Computed values

Compound, Symmetry, Method, Volume [Å³ per atom]
Ga2 La1 Ru2, I4/mmm, HSE, 18.9